Simulation summary

At the PET-OMAD-S (machine-learned potential) level, monoclinic In₂HgTe₂ (P2₁/m) shows a VRH shear modulus G of 9.54 GPa, a modulus of elasticity (Hill average) of 26.16 GPa, a VRH Poisson's ratio of 0.371, a polycrystalline longitudinal sound velocity of 2.456 km s⁻¹, a transverse acoustic velocity v_T in polycrystalline form of 1.113 km s⁻¹ and a Debye temperature Θ_D from the average sound velocity of 120.8 K.
At the PET-MAD-S 1.6 (machine-learned potential) level, In5N2As2Sb (Cm) shows a VRH shear modulus G of 29.91 GPa, a modulus of elasticity (Hill average) of 78.81 GPa, a VRH Poisson's ratio of 0.318, an empirically estimated Vickers hardness of 4.516 GPa, a polycrystalline longitudinal sound velocity of 4.236 km s⁻¹ and a transverse acoustic velocity v_T in polycrystalline form of 2.190 km s⁻¹.
According to MACE-MPA-0 (machine-learned potential), orthorhombic Ti₃Cu₅ (Cmmm) has a VRH shear modulus G of 31.14 GPa, a modulus of elasticity (Hill average) of 86.37 GPa, a VRH Poisson's ratio of 0.387, a polycrystalline longitudinal sound velocity of 4.974 km s⁻¹, a transverse acoustic velocity v_T in polycrystalline form of 2.137 km s⁻¹ and a Debye temperature Θ_D from the average sound velocity of 298.0 K.
According to MACE-MPA-0 (machine-learned potential), monoclinic YSc₂InN₄ (P2/m) has a VRH shear modulus G of 121.4 GPa, a modulus of elasticity (Hill average) of 295.4 GPa, a VRH Poisson's ratio of 0.216, a polycrystalline longitudinal sound velocity of 7.638 km s⁻¹, a transverse acoustic velocity v_T in polycrystalline form of 4.594 km s⁻¹ and a Debye temperature Θ_D from the average sound velocity of 649.8 K.
According to DFT (r2SCAN), SrLaFeSnO6 (Pc) (remark: not the ground state) has a VRH shear modulus G of 79.04 GPa, a modulus of elasticity (Hill average) of 204.9 GPa, a highest spin magnetic moment among all atomic sites of 4.056 μB, a VRH Poisson's ratio of 0.296, a polycrystalline longitudinal sound velocity of 6.500 km s⁻¹ and a transverse acoustic velocity v_T in polycrystalline form of 3.499 km s⁻¹.
At the DFT-PBEsol level, tetragonal Sc₂PtGa (P4/mmm) (in the unit cell of Sc₂CoGa) (remark: doubtful: differences from other cells or methods may come from unequal k-meshes, smearings or other settings) shows a VRH shear modulus G of 43.15 GPa, a modulus of elasticity (Hill average) of 117.9 GPa, an elastic stiffness coefficient c11 of 200.1 GPa, an elastic stiffness coefficient c12 of 133.0 GPa, an elastic stiffness coefficient c13 of 141.3 GPa and an elastic stiffness coefficient c33 of 142.2 GPa.
According to DFT (r2SCAN), cubic Co₇Al (Fm3̄m) (remark: doubtful) has a VRH shear modulus G of 65.04 GPa, a modulus of elasticity (Hill average) of 175.4 GPa and a VRH Poisson's ratio of 0.348.
According to SevenNet-0 (machine-learned potential), monoclinic Al₅BP₆ (C2/m) has a VRH shear modulus G of 71.82 GPa, a modulus of elasticity (Hill average) of 172.4 GPa, a VRH Poisson's ratio of 0.200, a polycrystalline longitudinal sound velocity of 7.999 km s⁻¹, a transverse acoustic velocity v_T in polycrystalline form of 4.899 km s⁻¹ and a Debye temperature Θ_D from the average sound velocity of 648.2 K.